At the GGA-PBEsol level, Au₂Cu (Immm) (in the Au₂Ag lattice) (remark: without LO-TO splitting) shows a top zone-centre optical mode of 117 cm^-1. At the MACE-MPA-0 (machine-learned potential) level, Ba₂O₆SbSn (Fm3̄m) (remark: without LO-TO splitting) shows a top zone-centre optical mode of 470 cm^-1. According to GGA-PBEsol, BaCu₂GaGe (I4̄m2) (remark: without LO-TO splitting) has a top zone-centre optical mode of 185 cm^-1. According to PET-MAD-S 1.6 (machine-learned potential), Rb2NaAsBr2Cl4 (I4/mmm) (remark: without LO-TO splitting) has a top zone-centre optical mode of 273 cm^-1. According to PET-OMAD-S (machine-learned potential), AgAlC₄N₂P₂ (Cmm2) (remark: without LO-TO splitting) has a top zone-centre optical mode of 2238 cm^-1. At the r²SCAN level, Bi₂Sc₃Se (Immm) (in the Sc₃Sb₂Se lattice) (remark: without LO-TO splitting) shows a top zone-centre optical mode of 242 cm^-1. According to r²SCAN, Cl₂Fr₂K₂O (I4/mmm) (remark: without LO-TO splitting) has a top zone-centre optical mode of 266 cm^-1. At the GGA-PBEsol level, A15 Cr₃Ge (-3% equibiaxial strain in (111)) (remark: without LO-TO splitting) shows a top zone-centre optical mode of 357 cm^-1. According to GGA-PBEsol, CdHf₂Mg₂O₈Zn (Imm2) (remark: without LO-TO splitting) has a top zone-centre optical mode of 679 cm^-1. According to SevenNet-l3i5 (machine-learned potential), N₄Ti₄Zr (I4/m) (remark: without LO-TO splitting) has a top zone-centre optical mode of 557 cm^-1. According to EAM (force field), Ag₄Pd₄Pt (I4/mmm) ([001] axis strained uniaxially by +1%) (remark: without LO-TO splitting) has a top zone-centre optical mode of 178 cm^-1. According to HSE, C₄SiTa₂V (P3m1) (remark: without LO-TO splitting) has a top zone-centre optical mode of 707 cm^-1. According to HSE, Cd₅Se₄Te (R3m) (remark: without LO-TO splitting) has a top zone-centre optical mode of 197 cm^-1. At the LDA level, YSi2 (P6/mmm) (+3.6% uniaxial strain along [1-100], other dimensions held) (remark: without LO-TO splitting) shows a top zone-centre optical mode of 387 cm^-1. At the GGA-PBEsol level, Ga₂MgP₄Si (I4̄2m) (remark: without LO-TO splitting) shows a top zone-centre optical mode of 468 cm^-1. According to GGA-PBEsol, Al₅As₆In (P3̄1m) (remark: without LO-TO splitting) has a top zone-centre optical mode of 341 cm^-1.